First-principles data

At the r2SCAN+rVV10 level, orthorhombic PdSe₈Cl₂ (#61) shows an E_hull of 0.0 meV per atom, a cohesive energy of the solid of 2.84 eV atom⁻¹ and a D_calc of 4.54 g/cc.